Computed values

| crystal | method | maximum PM-phase persistent d-shell moment [μ_B] | max. d-shell μ_inst [μ_B] |
|---|---|---|---|
| A15 V3Ni | PBEsol+DMFT | 0.290 | 1.905 |